First-principles data

Σ11(113) GB in Cu with interstitial C at site 1 and substitutional C at the expanded site (2× supercell) by PET-MAD (a learned potential) → segregation energy per defect -0.703 eV, boundary energy -0.717 J/m², excess volume 0.790 Å